Computed values

| Crystal | Symmetry | System | Functional | Electronic density of states near the Fermi level (within about 0.2 eV) [states/eV per atom] |
|---|---|---|---|---|
| SrNi4P2 | - | (001)-oriented film, about 9 Å thick, orientation given in the ordered crystal's axes, with barium in place of the outermost strontium | LDA | 0.901 |
| Ga3BNAs3 | Cm | - | HSE06 | 0.026 |